Relaxed structures from a DFT study of the reaction Ti(N(CH3)2)2Cl2* → Ti(N(CH3)2)Cl2* + N(CH3)2* on Si-terminated C54-TiSi2(111) precovered with 13.9 H per nm²

They can include metastable forms and reference structures, such as a clean host or a free molecule. Learned potentials proposed many of the starting structures, and made any amorphous part.

A slab (H19Si48Ti24), relaxed in rev-vdW-DF2 with the first 30 atoms held:
91
Lattice="11.8869 0 0 -3.2621 11.4608 0 0 0 25" pbc="T T F"
Si 0.07 2.651 6
Si 6.014 2.651 6
Si 2.945 6.471 6
Si 8.889 6.471 6
Si -0.123 10.292 6
Si 5.82 10.292 6
Si 3.042 1.896 6.934
Si 8.986 1.896 6.934
Si -0.026 5.716 6.934
Si 5.917 5.716 6.934
Si 2.849 9.536 6.934
Si 8.792 9.536 6.934
Ti 5.072 0.384 7.256
Ti 11.016 0.384 7.256
Ti 2.004 4.204 7.256
Ti 7.947 4.204 7.256
Ti -1.065 8.024 7.256
Ti 4.879 8.024 7.256
Ti -0.968 3.448 8.19
Ti 4.975 3.448 8.19
Ti 1.907 7.269 8.19
Ti 7.85 7.269 8.19
Ti -1.162 11.089 8.19
Ti 4.782 11.089 8.19
Si 1.062 1.936 8.512
Si 7.005 1.936 8.512
Si 3.937 5.757 8.512
Si 9.88 5.757 8.512
Si 0.868 9.577 8.512
Si 6.812 9.577 8.512
Si 4.028 1.194 9.443
Si 9.972 1.209 9.435
Si 0.924 5.036 9.424
Si 6.87 5.005 9.426
Si -2.116 8.837 9.429
Si 3.845 8.829 9.397
Si 8.836 3.442 9.705
Si 2.889 3.465 9.733
Si -0.148 7.271 9.701
Si 5.81 7.262 9.743
Si 2.712 11.057 9.694
Si 8.682 11.09 9.71
Si 5.749 10.349 10.54
Si -0.051 2.654 10.625
Si 8.81 6.532 10.59
Si 5.849 2.641 10.736
Si 2.914 6.542 10.671
Si -0.28 10.279 10.774
Ti 7.892 1.098 10.932
Ti 1.857 8.807 10.93
Ti 2.009 1.157 11.009
Ti 4.872 4.971 11.029
Ti 7.766 8.822 11.035
Ti -1.052 5.002 11.071
Ti 4.995 0.326 11.939
Ti 10.923 0.468 11.889
Ti -1.222 7.966 11.939
Ti 7.822 4.131 11.975
Ti 1.702 4.181 11.979
Ti 4.887 7.978 12.016
Si 9.706 2.611 12.063
Si 0.945 6.666 12.115
Si 3.816 10.291 12.108
Si 6.858 6.456 12.184
Si 3.859 2.784 12.279
Si -2.268 10.338 12.341
H 3.327 1.085 12.39
H -0.109 4.475 12.542
Si 6.245 9.992 12.844
H 4.782 4.881 12.879
Si 0.75 9.433 12.941
Si 3.477 5.951 13.024
Si 7.037 1.745 13.217
Si 9.45 5.857 13.188
Si 1.097 1.759 13.275
H 8.964 3.418 13.309
H 9.358 7.455 13.298
H 5.926 7.109 13.377
H 11.429 1.464 13.496
H 6.737 3.294 13.464
H 6.595 11.409 13.469
H 5.594 1.191 13.567
H 0.929 3.303 13.563
H 2.662 4.648 13.567
H 0.802 10.844 13.639
H -0.409 8.734 13.721
H 4.06 2.764 13.769
H -1.971 10.463 13.823
H 7.722 1.365 14.496
H 1.684 1.332 14.584
H 9.864 5.553 14.608
